Computed values

AcSBr (P63mc) by r2SCAN+rVV10 => V/N 32.4 Å^3/atom
Si(NMe2)4, 250 °C by PBE-D3 => transition-state energy on oxide 0.47 eV, energy of reaction on the oxide -0.76 eV, log (base 10) of the selectivity factor for oxide 8.03
Eu2OF2 (P-3m1), face: (0 0 1) by DFT-r2SCAN => area fraction of {0001} facets in the Wulff shape 30 %
SrZrTeO6(0001) surface (P312), alternative slab cut by r2SCAN+rVV10 (remark: may be polar) => surface energy σ 2.01 J m⁻²